Calculated properties

| formula | space group | case | theory | result |
|---|---|---|---|---|
| MnVO4 | Cmcm | +1.5% uniaxial strain along [100] | LDA | volume per atom 11 A^3/atom |
| cubic La4SbAs3 | Pm-3m | - | AM05 | bulk modulus 62 GPa |
| orthorhombic WSbO5 | Pnma | - | PBEsol | volume per atom 17 A^3/atom |
| rhombohedral SrAl2TiO6 | R32 | at p = 6 GPa | r2SCAN | theoretical electronic band gap 2.2 eV |